In(OH)2(H2O)-OIn(OH)2(H2O) + HF2⁻ + NH4⁺ reaction (aqueous, In-O cleavage, In2O3 cluster model), 3 extra explicit H2O, [preassociated etchant] = 1 M, via initial coordination of the entering group to the metal
functional: PBE0-D3(BJ)/SMD//B3LYP-D4
remark: this method missed its lab check; the change with temperature is unreliable; rough, as its top isn't a saddle; the metal has fewer neighbors than in many solids, so may react far more easily than its film; the metal may hold too few waters; ωB97M-V's barriers on metals are below measured ones; forms with a further bridge, which can be much lower, were left out
log10(k_Eyring/s⁻¹) per bond at 80 °C with 1 mol/L pre-associated etchant: 7.9

the aqueous cleavage of the Si-Si bond of Si(SiH3)(CH3)(OH)-SiH3 (a cluster model of silicon with carbon) by water, 3 further explicit waters, in pure water, direct path with no adduct
functional: DLPNO-CCSD(T)/CBS//B3LYP-D4 plus ωB97M-V/SMD solvation
remark: this method missed its lab check; the change with temperature is unreliable
log10 of the pseudo-first-order Eyring rate constant per bond in s⁻¹ at 80 °C in pure water: -6.4
log10 of the pseudo-first-order Eyring rate constant per bond in s⁻¹ at 160 °C in pure water: -4.4

the aqueous cleavage of the Si-H bond of Si(GeH3)2(SiH3)-H (a cluster model of SiGe) by water, 3 further explicit waters, in pure water, associative path
functional: ωB97M-V/C-PCM//B3LYP-D4
remark: this method missed its lab check; the change with temperature is unreliable
log10 of the pseudo-first-order Eyring rate constant per bond in s⁻¹ at 80 °C in pure water: -10.9
log10 of the pseudo-first-order Eyring rate constant per bond in s⁻¹ at 160 °C in pure water: -8.1

aqueous cleavage of the Si-As bond of Si(OH)3-AsH2 (a cluster model of arsenic-doped silicon) by HF, 3 extra explicit H2O, [etchant] = 1 M, associative pathway
functional: PBE0-D3(BJ)/SMD//B3LYP-D4
remark: this method missed its lab check; the change with temperature is unreliable
base-10 logarithm of the per-bond Eyring rate in s⁻¹ at 80 °C and an etchant concentration of 1 mol L⁻¹: 2.6

breaking of the silicon-silicon bond in Si(OH)F2-SiH3 (a molecular model of silicon) by HF under aqueous conditions, 3 extra explicit H2O, [etchant] = 1 M, associative pathway
functional: DLPNO-CCSD(T)/CBS//B3LYP-D4 plus ωB97M-V/SMD solvation
remark: this method missed its lab check; the change with temperature is unreliable
base-10 logarithm of the per-bond Eyring rate in s⁻¹ at 80 °C and an etchant concentration of 1 mol L⁻¹: -4.3

aqueous Ga-O scission with the HF/H3O⁺ pair as the etchant (Ga(OH)2(H2O)-OGa(OH)2(H2O) cluster for Ga2O3), 3 extra explicit H2O, [preassociated etchant] = 1 M, via initial coordination of the entering group to the metal
functional: r2SCAN-D4/SMD//B3LYP-D4
remark: this method missed its lab check; the change with temperature is unreliable; the metal has fewer neighbors than in many solids, so may react far more easily than its film; the metal may hold too few waters; ωB97M-V's barriers on metals are below measured ones; forms with a further bridge, which can be much lower, were left out
log10(k_Eyring/s⁻¹) per bond at 80 °C with 1 mol/L pre-associated etchant: 5.6

the aqueous cleavage of the Ga-As bond of Ga(OH)2(H2O)-AsH2 (a cluster model of GaAs) by HF2⁻, 3 further explicit waters, etchant at 1 mol/L, a path on which the metal first binds the new group
functional: r2SCAN-D4/SMD//B3LYP-D4
remark: this method missed its lab check; the change with temperature is unreliable; the metal has fewer neighbors than in many solids, so may react far more easily than its film; the metal may hold too few waters; ωB97M-V's barriers on metals are below measured ones
base-10 logarithm of the per-bond Eyring rate in s⁻¹ at 80 °C and an etchant concentration of 1 mol L⁻¹: 1.0

the aqueous cleavage of the Si-O bond of Si(OH)3-OB(OH)3⁻ (a cluster model of borosilicate glass) by OH⁻, 3 further explicit waters, etchant at 1 mol/L, associative path
functional: PBE0-D3(BJ)/SMD//B3LYP-D4
remark: this method missed its lab check; the change with temperature is unreliable; continuum solvation is poor at so high a charge
base-10 logarithm of the per-bond Eyring rate in s⁻¹ at 80 °C and an etchant concentration of 1 mol L⁻¹: 1.3

breaking of the Si-N bond of the SiN_x model cluster Si(NH2)2(OH)-NHSiH3 by the HF/H3O⁺ pair in water, 3 more waters included explicitly, 1 mol dm⁻³ etchant with its components already associated, proceeds associatively
functional: LC-ωPBE-D3(BJ)/SMD//B3LYP-D4
remark: this method missed its lab check; the change with temperature is unreliable; probably overstates the barrier, as another protonated group would leave first; ωB97M-V's Si-N barriers are far below those from measured etch rates
log10(k_Eyring/s⁻¹) per bond at 80 °C with 1 mol/L pre-associated etchant: 8.4

SiF3–CH3 + HF (aqueous Si–C cleavage, low-k organosilicate cluster model), 1 further explicit water, etchant at 1 mol/L, associative path
functional: DLPNO-CCSD(T)/CBS//B3LYP-D4 plus ωB97M-V/SMD solvation
remark: this method missed its lab check; the change with temperature is unreliable
base-10 logarithm of the per-bond Eyring rate in s⁻¹ at 80 °C and an etchant concentration of 1 mol L⁻¹: -11.7

aqueous oxidation of the Ge-Ge bond of GeH2(GeH3)-GeH3 (a cluster model of germanium) by H2O2 with HCl, extra explicit H2O: 3, etchant: 1 M and preassociated, oxidation: single-step
functional: LC-ωPBE-D3(BJ)/SMD//B3LYP-D4
remark: this method missed its lab check; the change with temperature is unreliable; ωB97M-V's barriers for Ge and SiGe are far above those from measured etch rates
log10(k_Eyring/s⁻¹) per bond at 80 °C with 1 mol/L pre-associated etchant: -15.5

Si–N bond cleavage in SiH3–NHSiH3 (cluster model of H-rich nitride or polysilazane) by HF in aqueous solution, 3 extra explicit H2O, [etchant] = 1 M, associative pathway
functional: ωB97M-V/C-PCM//B3LYP-D4
remark: this method missed its lab check; the change with temperature is unreliable; ωB97M-V's Si-N barriers are far below those from measured etch rates
base-10 logarithm of the per-bond Eyring rate in s⁻¹ at 80 °C and an etchant concentration of 1 mol L⁻¹: 1.9

aqueous Hf(OH)3-OHf(OH)3 + NH3 reaction (Hf–O cleavage, HfO2 cluster model), pathway with the entering group first bound to the metal, at 1 M etchant with 3 more explicit waters
functional: ωB97M-V/C-PCM//B3LYP-D4
remark: this method missed its lab check; the change with temperature is unreliable; the metal has fewer neighbors than in many solids, so may react far more easily than its film; the metal may hold too few waters; ωB97M-V's barriers on metals are below measured ones; forms with a further bridge, which can be much lower, were left out
base-10 logarithm of the per-bond Eyring rate in s⁻¹ at 80 °C and an etchant concentration of 1 mol L⁻¹: 1.0

Si-H bond oxidation by H2O2 in aqueous solution (Si cluster model Si(SiH3)2F-H), extra explicit H2O: 3, etchant: 1 mol/L, reaction type: multistep oxidation
functional: DLPNO-CCSD(T)/CBS//B3LYP-D4 plus ωB97M-V/SMD solvation
remark: this method missed its lab check; the change with temperature is unreliable
base-10 logarithm of the per-bond Eyring rate in s⁻¹ at 80 °C and an etchant concentration of 1 mol L⁻¹: -5.0

HF2⁻-induced Si–Si cleavage of Si(OH)3-SiH3 in water (cluster model for Si), 1 further explicit water, etchant at 1 mol/L, associative path
functional: LC-ωPBE-D3(BJ)/SMD//B3LYP-D4
remark: this method missed its lab check; the change with temperature is unreliable; with so few waters the separated reactants lie too high, so the etchant seems too reactive
base-10 logarithm of the per-bond Eyring rate in s⁻¹ at 80 °C and an etchant concentration of 1 mol L⁻¹: 0.6

aqueous Ge–N bond cleavage by H2O2 (O–O bond intact) in the Ge(OH)3-NHGe(OH)3 cluster model of an oxidized germanium nitride surface, 3 extra explicit H2O, [etchant] = 1 M, associative pathway
functional: r2SCAN-D4/SMD//B3LYP-D4
remark: this method missed its lab check; the change with temperature is unreliable
base-10 logarithm of the per-bond Eyring rate in s⁻¹ at 80 °C and an etchant concentration of 1 mol L⁻¹: 6.0

hydrolytic breaking of the Si-Si bond by aqueous acid (H3O⁺) in silicon modeled as the cluster Si(SiH3)F2-SiH3, 3 extra explicit H2O, [etchant] = 1 M, direct route, no adduct
functional: DLPNO-CCSD(T)/CBS//B3LYP-D4 plus ωB97M-V/SMD solvation
remark: this method missed its lab check; the change with temperature is unreliable; probably too high, as the hydronium must stay beside the bond
base-10 logarithm of the per-bond Eyring rate in s⁻¹ at 80 °C and an etchant concentration of 1 mol L⁻¹: -13.1
base-10 logarithm of the per-bond Eyring rate in s⁻¹ at 160 °C and an etchant concentration of 1 mol L⁻¹: -10.1

HF2⁻ attack on SiH(SiH3)2-H (a cluster representing silicon) with Si–H cleavage in water, 3 extra explicit H2O, [etchant] = 1 M, associative pathway
functional: ωB97M-V/C-PCM//B3LYP-D4
remark: this method missed its lab check; the change with temperature is unreliable
base-10 logarithm of the per-bond Eyring rate in s⁻¹ at 80 °C and an etchant concentration of 1 mol L⁻¹: -0.4

neutral aqueous hydrolysis of GeHF2–SiH3 (a cluster mimicking SiGe) at the Ge–Si bond, neat H₂O, associative path, 3 added explicit H₂O
functional: LC-ωPBE-D3(BJ)/SMD//B3LYP-D4
remark: this method missed its lab check; the change with temperature is unreliable; ωB97M-V's barriers for Ge and SiGe are far above those from measured etch rates
log10 of the pseudo-first-order Eyring rate constant per bond in s⁻¹ at 80 °C in pure water: -13.9
log10 of the pseudo-first-order Eyring rate constant per bond in s⁻¹ at 160 °C in pure water: -10.3

aqueous-phase Si–F bond scission by water, assisted by NH3, in a Si(OSiH3)3–F cluster representing fluorinated SiO2, 3 extra explicit H2O, [etchant] = 1 M, associative pathway
functional: ωB97M-V/C-PCM//B3LYP-D4
remark: this method missed its lab check; the change with temperature is unreliable
base-10 logarithm of the per-bond Eyring rate in s⁻¹ at 80 °C and an etchant concentration of 1 mol L⁻¹: 3.4

the aqueous cleavage of the In-O bond of In(OH)2(H2O)-OIn(OH)2(H2O) (a cluster model of In2O3) by water (helped by NH3), 3 further explicit waters, etchant at 1 mol/L, hydrolysis
functional: LC-ωPBE-D3(BJ)/SMD//B3LYP-D4
remark: this method missed its lab check; the change with temperature is unreliable; the metal has fewer neighbors than in many solids, so may react far more easily than its film; the metal may hold too few waters; ωB97M-V's barriers on metals are below measured ones; forms with a further bridge, which can be much lower, were left out
base-10 logarithm of the per-bond Eyring rate in s⁻¹ at 80 °C and an etchant concentration of 1 mol L⁻¹: 7.4

Si–O bond cleavage in Si(OSiH3)(OH)2-OH (a cluster model of SiO2) by F⁻ in aqueous solution, 3 extra explicit H2O, [etchant] = 1 M, associative pathway
functional: LC-ωPBE-D3(BJ)/SMD//B3LYP-D4
remark: this method missed its lab check; the change with temperature is unreliable
base-10 logarithm of the per-bond Eyring rate in s⁻¹ at 80 °C and an etchant concentration of 1 mol L⁻¹: -2.0

combined attack of HF and H3O⁺ in aqueous solution that cleaves the Si–N bond at a SiH-NH vertex of the Si4(NH)6 cage (silicon nitride cluster model, H on the other vertices), 3 more waters included explicitly, 1 mol dm⁻³ etchant with its components already associated, proceeds associatively
functional: PBE0-D3(BJ)/SMD//B3LYP-D4
remark: this method missed its lab check; in ωB97M-V/SMD the path only runs downhill; the change with temperature is unreliable; ωB97M-V's Si-N barriers are far below those from measured etch rates
log10(k_Eyring/s⁻¹) per bond at 80 °C with 1 mol/L pre-associated etchant: 12.7

aqueous cleavage of the Al-O bond of Al(OH)2(H2O)-OSi(OH)3 (a cluster model of a silicate of Al) by oxalic acid, pathway with the entering group first bound to the metal, at 1 M etchant with 3 more explicit waters
functional: ωB97M-V/C-PCM//B3LYP-D4
remark: this method missed its lab check; the change with temperature is unreliable; the metal has fewer neighbors than in many solids, so may react far more easily than its film; the metal may hold too few waters; ωB97M-V's barriers on metals are below measured ones; forms with a further bridge, which can be much lower, were left out
base-10 logarithm of the per-bond Eyring rate in s⁻¹ at 80 °C and an etchant concentration of 1 mol L⁻¹: 3.1

the aqueous cleavage of the Si-O bond of SiH(SiH3)2-OH (a cluster model of silicon) by HF2⁻, 3 further explicit waters, etchant at 1 mol/L, associative path
functional: DLPNO-CCSD(T)/CBS//B3LYP-D4 plus ωB97M-V/SMD solvation
remark: this method missed its lab check; the change with temperature is unreliable
base-10 logarithm of the per-bond Eyring rate in s⁻¹ at 80 °C and an etchant concentration of 1 mol L⁻¹: 1.8

aqueous cleavage of the Sn-O bond of Sn(OH)3-OZn(OH)(H2O)2 (a cluster model of an oxide of In, Ga, Zn or Sn, such as IGZO or ITO) by HF, pathway with the entering group first bound to the metal, at 1 M etchant with 3 more explicit waters
functional: LC-ωPBE-D3(BJ)/SMD//B3LYP-D4
remark: this method missed its lab check; the change with temperature is unreliable; the metal has fewer neighbors than in many solids, so may react far more easily than its film; the metal may hold too few waters; ωB97M-V's barriers on metals are below measured ones; forms with a further bridge, which can be much lower, were left out
base-10 logarithm of the per-bond Eyring rate in s⁻¹ at 80 °C and an etchant concentration of 1 mol L⁻¹: 4.5

the aqueous oxidation of the Ge-Ge bond of GeH2(OH)-GeH3 (a cluster model of germanium) by HO2⁻, 3 further explicit waters, etchant at 1 mol/L, one-step oxidation
functional: r2SCAN-D4/SMD//B3LYP-D4
remark: this method missed its lab check; the change with temperature is unreliable; ωB97M-V's barriers for Ge and SiGe are far above those from measured etch rates
base-10 logarithm of the per-bond Eyring rate in s⁻¹ at 80 °C and an etchant concentration of 1 mol L⁻¹: 5.5

aqueous cleavage of the Sb-O bond of Sb(OH)2-OSb(OH)2 (a cluster model of the native oxide of a III-V compound of Sb) by HF2⁻, 3 extra explicit H2O, [etchant] = 1 M, associative pathway
functional: PBE0-D3(BJ)/SMD//B3LYP-D4
remark: this method missed its lab check; the change with temperature is unreliable
base-10 logarithm of the per-bond Eyring rate in s⁻¹ at 80 °C and an etchant concentration of 1 mol L⁻¹: 6.9

the aqueous cleavage of the B-N bond of B(OH)2-NHSiH3 (a cluster model of SiBN) by H3PO4, 3 further explicit waters, etchant at 1 mol/L, associative path
functional: r2SCAN-D4/SMD//B3LYP-D4
remark: this method missed its lab check; the change with temperature is unreliable
base-10 logarithm of the per-bond Eyring rate in s⁻¹ at 80 °C and an etchant concentration of 1 mol L⁻¹: 4.4
base-10 logarithm of the per-bond Eyring rate in s⁻¹ at 160 °C and an etchant concentration of 1 mol L⁻¹: 4.2

aqueous GeH(GeH3)2–H + H2O reaction (Ge–H cleavage, germanium cluster model), model with 3 extra explicit waters, reacting directly in pure water without forming an adduct
functional: LC-ωPBE-D3(BJ)/SMD//B3LYP-D4
remark: this method missed its lab check; the change with temperature is unreliable; ωB97M-V's barriers for Ge and SiGe are far above those from measured etch rates
log10 of the pseudo-first-order Eyring rate constant per bond in s⁻¹ at 80 °C in pure water: -16.6
log10 of the pseudo-first-order Eyring rate constant per bond in s⁻¹ at 160 °C in pure water: -12.7

Si–N bond cleavage in Si(CH3)(NH2)2-NHSiH3 (a cluster model of SiCN) by F⁻ in aqueous solution, 3 extra explicit H2O, [etchant] = 1 M, associative pathway
functional: PBE0-D3(BJ)/SMD//B3LYP-D4
remark: this method missed its lab check; the change with temperature is unreliable; ωB97M-V's Si-N barriers are far below those from measured etch rates
base-10 logarithm of the per-bond Eyring rate in s⁻¹ at 80 °C and an etchant concentration of 1 mol L⁻¹: -1.5

HF-mediated splitting of the In–O bond in the In(OH)2(H2O)-OSi(OH)3 cluster model of indium silicate in aqueous media, pathway with the entering group first bound to the metal, at 1 M etchant with 3 more explicit waters
functional: LC-ωPBE-D3(BJ)/SMD//B3LYP-D4
remark: this method missed its lab check; the change with temperature is unreliable; the metal has fewer neighbors than in many solids, so may react far more easily than its film; the metal may hold too few waters; ωB97M-V's barriers on metals are below measured ones; forms with a further bridge, which can be much lower, were left out
base-10 logarithm of the per-bond Eyring rate in s⁻¹ at 80 °C and an etchant concentration of 1 mol L⁻¹: 7.6